DFT (r2SCAN) run on interstitial H in amorphous In2O3 (in cells of 150 atoms) (remark: a learned potential made the glass; not checked against measurements; the RPA puts such levels lower in energy) finished: standard deviation across defect sites of the +1/-1 thermodynamic transition level (non-hydride configurations excluded at charge -1) = 0.18 eV